SevenNet-l3i5+D3(BJ) (machine-learned potential) gives cesium at the rubidium position (Cs(Rb)) in Rb2PdSe2 (Immm) (1 in 16) a substitution energy E_sub of 0.0 eV.

SCAN+rVV10 gives tin at the aluminum position (Sn(Al)) (site 9 of 9) in ordered In0.1Al0.9Sb (P1) (1 in 18) (remark: doubtful: the cell isn't fully relaxed) a substitution energy E_sub of 1.2 eV.

SOGGA11 predicts that bismuth at the selenium position (Bi(Se)) in W2SSeTe2 (P3m1) (1 in 4) (remark: doubtful: it includes the strain energy of another functional's geometry) has a substitution energy E_sub of 2.1 eV.

r²SCAN+D3(BJ) predicts that tellurium at the selenium position (Te(Se)) (next to 3 Mo) in NbMo3S4Se4 (Pmm2) (1 in 8) has a substitution energy E_sub of 0.7 eV.

HSE gives germanium at the gallium position (Ge(Ga)) (site 3 of 3) in Ga3Al3P4As2 (Cm) (1 in 9) (remark: doubtful: it includes the strain energy of another functional's geometry) a substitution energy E_sub of 1.9 eV.

rVV10 gives osmium at the iron position (Os(Fe)) in TiFeO4 (I-4m2) (1 in 5) (remark: doubtful: it includes the strain energy of another functional's geometry) a substitution energy E_sub of 0.3 eV.

SevenNet-0 (machine-learned potential) gives C substituting for N in Zr4N (Pm-3m) (1 in 8) a substitution energy E_sub of 2.1 eV.

GGA-PBEsol gives indium at the silicon position (In(Si)) in Mn5Si3-type Zr5Si3 (P63/mcm) (1 in 12) a substitution energy E_sub of 1.8 eV.

HSE gives zirconium at the titanium position (Zr(Ti)) in TiNi2ZnAl4 (I4/mmm) (1 in 4) a substitution energy E_sub of -0.3 eV.

r²SCAN predicts that barium at the strontium position (Ba(Sr)) (site 2 of 4) in ordered Sr0.7Ca0.3 (P-1) (1 in 21) has a substitution energy E_sub of 0.1 eV.

r²SCAN predicts that hafnium at the cobalt position (Hf(Co)) in B20 CoSi (1 in 16) has a substitution energy E_sub of 3.1 eV.

PET-OMat-S (machine-learned potential) gives zirconium at the zinc position (Zr(Zn)) in kesterite Cu2ZnGeTe4 (1 in 4) a substitution energy E_sub of 0.1 eV.

HSE predicts that tellurium at the cadmium position (Te(Cd)) in chalcopyrite CdGeAs2 (1 in 8) (remark: doubtful: it includes the strain energy of another functional's geometry) has a substitution energy E_sub of 2.2 eV.

GGA-PBEsol gives tantalum at the titanium position (Ta(Ti)) (5-fold site) in Ti5P3 (P63/mcm) (1 in 20) a substitution energy E_sub of 0.7 eV.

HSE gives tin at the bismuth position (Sn(Bi)) (site 2 of 2) in CaBi2ZrO6 (R3) (1 in 8) a substitution energy E_sub of 0.7 eV.

r²SCAN predicts that iron at the germanium position (Fe(Ge)) in Mn2Ge (P63/mmc) (1 in 12) has a substitution energy E_sub of 0.9 eV.

PET-MAD-S 1.6 (machine-learned potential) gives lithium at the zinc position (Li(Zn)) in MgAgZn (P-6m2) (1 in 12) a substitution energy E_sub of 0.0 eV.

r²SCAN+D3(BJ) gives antimony at the tantalum position (Sb(Ta)) (site 2 of 2) in Ta2WMoSe8 (P3m1) (1 in 6) (remark: doubtful: it includes the strain energy of another functional's geometry) a substitution energy E_sub of 4.2 eV.

r²SCAN gives sodium at the silicon position (Na(Si)) in B2 RuSi (1 in 16) a substitution energy E_sub of 1.5 eV.

HSE predicts that platinum at the titanium position (Pt(Ti)) in Ba2TiNbO6 (Fm-3m) (1 in 4) (remark: doubtful: it includes the strain energy of another functional's geometry) has a substitution energy E_sub of 8.2 eV.

r²SCAN+rVV10 predicts that antimony at the selenium position (Sb(Se)) (site 3 of 3) in TaPtSSe3 (P3m1) (1 in 12) has a substitution energy E_sub of 0.9 eV.

GGA-PBEsol gives lanthanum at the strontium position (La(Sr)) in SrPdSb (I41md) (1 in 10) a substitution energy E_sub of -0.6 eV.

GGA-PBEsol predicts that phosphorus at the nitrogen position (P(N)) (4-fold site) in Hf4N5 (I4/m) (1 in 20) has a substitution energy E_sub of 2.4 eV.

r²SCAN gives cadmium at the indium position (Cd(In)) in BaCu3InS4 (Ama2) (1 in 4) a substitution energy E_sub of 0.4 eV.

AM05 gives silver at the nickel position (Ag(Ni)) (site 2 of 7) in CoNi7Ge4 (Pm) (1 in 14) (remark: doubtful: it includes the strain energy of another functional's geometry) a substitution energy E_sub of 1.7 eV.

r²SCAN+rVV10 predicts that chromium at the cobalt position (Cr(Co)) in CoHfF6 (Fm-3m) (1 in 4) (remark: doubtful: the run may have ended in a false, metastable or unconverged electronic or spin state) has a substitution energy E_sub of -2.3 eV.

r²SCAN gives molybdenum at the tantalum position (Mo(Ta)) in Y3TaO7 (Cmcm) (1 in 4) a substitution energy E_sub of 4.0 eV.

BEEF-vdW predicts that tellurium at the selenium position (Te(Se)) in Sc5Se4 (I4/m) (1 in 12) (remark: doubtful: it includes the strain energy of another functional's geometry) has a substitution energy E_sub of 0.9 eV.

MACE-MPA-0 (machine-learned potential) gives gadolinium at the yttrium position (Gd(Y)) in MgY2Ag5 (I4/mmm) (1 in 8) a substitution energy E_sub of 0.1 eV.

r²SCAN predicts that arsenic at the antimony position (As(Sb)) in Ca6PdSb2 (P-62m) (1 in 6) has a substitution energy E_sub of -0.2 eV.

PET-OMat-S (machine-learned potential) predicts that manganese at the rhodium position (Mn(Rh)) in NbRh (P4/mmm) (1 in 16) has a substitution energy E_sub of 1.3 eV.

MACE-MPA-0 (machine-learned potential) gives tungsten at the antimony position (W(Sb)) in Y4SbAsSe2 (P2/m) (1 in 4) a substitution energy E_sub of 5.8 eV.